Simulation summary

formula; case; theory; remark; Bader charge of the reacting Cu atom at the transition state [e]; Bader charge of the reacting O atom at the transition state [e]; Bader charge of the reacting Hf atom at the transition state [e]; Bader charge of the reacting N atom at the transition state [e]
clean Cu(111); "reaction [C5H9O2]* + Hf(NMe2)4 → NMe2* + [C5H9O2]Hf(NMe2)3* (Hf(NMe2)4 = tetrakis(dimethylamido)hafnium) at a full inhibitor layer of pivalic acid (bound by tBuCOOH → C5H9O2* + ½ H2; 3.4 per nm²), less one molecule per cell,, lateral cell area: 1.48 nm²"; r²SCAN+rVV10; an unconfirmed saddle; 0.18; -1.32; 2.47; -1.15